PW91 predicts that diniobium pentoxide (Pbam) (at 10 GPa) has a hole mass (harmonic mean over directions) of 1.698 m_e. DFT (LDA) gives CdSn<sub>4</sub>S<sub>2</sub>Te<sub>3</sub> (I4mm) (at 1 GPa) a density of states within about 0.2 eV of the Fermi level of 0.168 states/eV per atom. GLLB-SC predicts that SrPbPI (Pmm2) has a calculated smallest direct gap of 1.877 eV. MACE-MPA-0 (machine-learned potential) predicts that LaTi2TaO8 (I-4m2) has a shear modulus (Hill average) of 25.18 GPa, a Young's modulus (Hill average) of 72.04 GPa, an elastic constant C11 of 290.1 GPa, an elastic constant C12 of 65.00 GPa, an elastic constant C13 of 124.1 GPa and an elastic constant C33 of 384.3 GPa.